When ScZnAlO4 (Imma) is calculated with GGA-PBEsol, the elastic Debye temperature is 659.9 K. We ran HSE06 on InB<sub>3</sub>As<sub>2</sub>Sb<sub>2</sub> (P-4m2) and found that its elastic Debye temperature is 424.5 K. When Al<sub>2</sub>In<sub>4</sub>N<sub>3</sub>P<sub>3</sub> (C222) is calculated with MACE-MPA-0 (machine-learned potential), the elastic Debye temperature is 330.8 K. When Al<sub>3</sub>As<sub>2</sub>Sb (Imm2) is calculated with PET-MAD-S 1.6 (machine-learned potential), the elastic Debye temperature is 338.8 K. When Ga<sub>3</sub>In<sub>3</sub>As<sub>2</sub>Sb<sub>4</sub> (Pmm2) is calculated with GGA-PBEsol, the elastic Debye temperature is 230.3 K. We ran PET-MAD-S 1.6 (machine-learned potential) on K2AuBr3Cl (Amm2) and found that its elastic Debye temperature is 146.4 K. We ran rev-vdW-DF2 on AlAuS<sub>2</sub> (R-3m) and found that its elastic Debye temperature is 273.8 K. We ran GGA-PBEsol on GaSc<sub>2</sub>N<sub>3</sub> (P2/m) and found that its elastic Debye temperature is 773.2 K. We ran HSE06 on Sn<sub>2</sub>TiSrBa<sub>2</sub>O<sub>9</sub> (P-3m1) and found that its elastic Debye temperature is 558.7 K. When GaNiMg (I4mm) is calculated with r²SCAN, the elastic Debye temperature is 391.9 K. When Nb4Ru (R-3m) is calculated with GGA-PBEsol, the elastic Debye temperature is 383.7 K. As measured, Nb0.8Ru0.2 (alloy, Im-3m) has a Debye temperature of 330 K. We ran PET-OMat-S (machine-learned potential) on HgLi<sub>2</sub>SiSe<sub>3</sub>Te (Cm) and found that its elastic Debye temperature is 192.2 K. When YLi<sub>2</sub>NaP<sub>2</sub> (P-3m1) is calculated with GGA-PBEsol, the elastic Debye temperature is 497.8 K. When Pt2Ag5 (C2/m) is calculated with GGA-PBEsol, the elastic Debye temperature is 244.5 K. We ran GGA-PBEsol on Cd2GeSiN4 (I-4) and found that its elastic Debye temperature is 508.9 K. When NaAgAl2S4 (I-4) is calculated with GGA-PBEsol, the elastic Debye temperature is 280.1 K. We ran HSE06 on ZnAuPd (Cm) and found that its elastic Debye temperature is 249.1 K. When Sn<sub>2</sub>InAg (P4/mmm) is calculated with HISS, the elastic Debye temperature is 127.0 K. We ran LDA on Ca<sub>2</sub>PCl (R-3m) and found that its elastic Debye temperature is 374.3 K. We ran GGA-PBEsol on ScGa5N6 (P3m1) and found that its elastic Debye temperature is 549.1 K. We ran PET-OMAD-S (machine-learned potential) on TlPt<sub>3</sub> (Pm-3m) and found that its elastic Debye temperature is 212.5 K. When GaAsTe<sub>2</sub> (R-3m) is calculated with GGA-PBEsol, the elastic Debye temperature is 256.4 K. We ran vdW-DF3-opt1 on B3N2P (I-4m2) and found that its elastic Debye temperature is 1445 K. We ran GGA-PBEsol on TiNbZr<sub>2</sub>Si<sub>4</sub> (Pm) and found that its elastic Debye temperature is 556.1 K. When BeCd2HgTe4 (I-42m) is calculated with PET-OMat-S (machine-learned potential), the elastic Debye temperature is 175.6 K. When ordered In<sub>0.25</sub>Ga<sub>0.75</sub>P<sub>0.25</sub>Sb<sub>0.75</sub> (R3m) is calculated with GGA-PBEsol, the elastic Debye temperature is 257.5 K. When SrAl2Se4 (P4/nbm) is calculated with GGA-PBEsol, the elastic Debye temperature is 250.0 K. When Ti2Al3 (C2/m) is calculated with HSE06, the elastic Debye temperature is 526.6 K. When SnScMg<sub>2</sub> (P4/mmm) is calculated with BEEF-vdW, the elastic Debye temperature is 376.5 K. We ran GGA-PBEsol on SnZnAg (F-43m) and found that its elastic Debye temperature is 147.2 K. We ran GGA-PBEsol on ordered Sc<sub>0.375</sub>In<sub>0.375</sub>Ga<sub>0.25</sub>N (P2/m) and found that its elastic Debye temperature is 578.3 K. When Cs2ZnCl4 (I4/mmm) is calculated with PBEsol+D3(BJ), the elastic Debye temperature is 143.9 K.